Simulation summary

formula & functional & remark & AF thermal conductivity at 600 K [W/m-K] \\
\hline
amorphous La59Al31Hf10 oxide & r2SCAN+rVV10 & a learned potential made the glass; this method failed its lab check; its conductivities tend to be low & 0.816 \\